Simulation summary

With r2SCAN+rVV10, we obtain for monoclinic (P21/c) Hf0.5Zr0.5O2 with Tm on 6.25% of the cation sites and compensating vacancies on 1.56% of the O sites (stress-free, one quasi-random Hf15Zr15Tm2O63 cell) an average Born effective charge of Tm of 3.86 e, an average Born effective charge of Hf of 5.13 e, an average Born effective charge of Zr of 5.22 e and an average Born effective charge of O of -2.59 e.